Within r2SCAN, ZnNi5Se8 in F-43m is found to have a nearest-neighbour Ni–Se distance of 2.35 Å and a nearest-neighbour Zn–Se distance of 2.40 Å. Within r2SCAN, IrCa4Ge in C2/c, no. 15 is found to have a nearest-neighbour Ca–Ir distance of 2.90 Å and a nearest-neighbour Ca–Ge distance of 3.08 Å. C14H16FeN2O6 in P2_1/c, no. 14 was studied in r2SCAN+rVV10, where its nearest-neighbour H–O distance equals 0.98 Å, its nearest-neighbour H–C distance equals 1.08 Å, its nearest-neighbour C–O distance equals 1.26 Å, its nearest-neighbour N–C distance equals 1.34 Å, its shortest C–C bond length equals 1.39 Å and its nearest-neighbour Fe–O distance equals 2.09 Å. La3NiPt8 in Cm was studied in r2SCAN, where its nearest-neighbour Ni–Pt distance equals 2.66 Å, its shortest Pt–Pt bond length equals 2.66 Å and its nearest-neighbour La–Pt distance equals 2.98 Å. BiPdSr in I4_1md, no. 109 was studied in r2SCAN+rVV10, where its nearest-neighbour Pd–Bi distance equals 2.68 Å and its nearest-neighbour Sr–Pd distance equals 3.47 Å. Within r2SCAN, Ra2As6O11 in P1 is found to have a nearest-neighbour As–O distance of 1.68 Å and a nearest-neighbour Ra–O distance of 2.80 Å. Within r2SCAN+rVV10, LiGeTe2 in P-1 is found to have a shortest Ge–Ge bond length of 2.43 Å, a nearest-neighbour Ge–Te distance of 2.52 Å and a nearest-neighbour Li–Te distance of 2.94 Å. Within r2SCAN, PdRu2Sc3 in P4/mmm, no. 123 is found to have a nearest-neighbour Sc–Ru distance of 2.72 Å and a nearest-neighbour Sc–Pd distance of 2.85 Å. yttrium disulfide in P2_1/c, no. 14 was studied in r2SCAN, where its shortest S–S bond length equals 2.14 Å and its nearest-neighbour Y–S distance equals 2.77 Å. Zr4Cr in I4/m was studied in r2SCAN, where its nearest-neighbour Zr–Cr distance equals 2.95 Å. Within r2SCAN, VTaGeC in P-6m2, no. 187 is found to have a nearest-neighbour V–C distance of 2.07 Å, a nearest-neighbour Ta–C distance of 2.18 Å, a nearest-neighbour V–Ge distance of 2.60 Å and a nearest-neighbour Ta–Ge distance of 2.72 Å. Al2Y5Te in I4/mcm, no. 140 was studied in r2SCAN, where its shortest Al–Al bond length equals 2.84 Å, its nearest-neighbour Y–Al distance equals 3.07 Å and its nearest-neighbour Y–Te distance equals 3.30 Å.